First-principles data

Q: What does r²SCAN give for a Sc5Ag4Si6(100) slab (Immm) (Sc5Ag4Si6 termination above Sc5Ag4Si6)?
A: The WF is 4.21 eV.

Q: What does HSE06 give for an Al antisite on the N site in Al3O3N (R-3m)?
A: The transition level (+4/+2) above E_v is 3.30 eV, the transition level (+4/+2) below E_c is 2.55 eV, the double donor level (+2/+1) above E_v is 4.09 eV, the double donor level (+2/+1) below E_c is 1.76 eV, the donor level (+1/0) above E_v is 4.37 eV and the donor level (+1/0) below E_c is 1.48 eV.

Task: estimate the r²SCAN result for a Bi2GeO5(110) slab (Cmc21) (O termination above Bi and Ge).
Answer: occupied surface-state energy relative to the VBM 0.11 eV and azimuthally averaged tensile surface stress -1.0 N/m

Task: estimate the r2SCAN with HSE06 band edges result for antifluorite sodium monosulfide (Fm-3m).
Answer: p-type Fermi-level pinning energy relative to the valence band maximum 0.50 eV and n-type Fermi-level limit below the conduction band edge -0.65 eV

Q: What does HSE06 give for the B-H pair (B_Si–H_i) in diamond cubic elemental silicon (Fd-3m)?
A: The total magnetic moment in charge state 0 is 0 Bohr magnetons.

Q: What does r2SCAN+rVV10 give for a Sn3Se4(01-111) slab (R-3m) (Se termination above Sn)?
A: The γ_surf is 0.35 J/m².

Task: estimate the r²SCAN result for a Ba4RhO6(10-11) slab (R-3c) (half a plane of Rh termination above 2 O).
Answer: magnetization integrated within the sphere around each topmost Rh atom 0.26 Bohr magnetons

Task: estimate the r2SCAN with HSE06 band edges result for a Ta antisite on the Ga site in strontium gallium tantalate (I4/m) (Δμ at the growth limit of lowest defect ΔH_f) (remark: further charges may be stable).
Answer: ΔH_f (E_F = E_VBM + E_g/2) -1.13 eV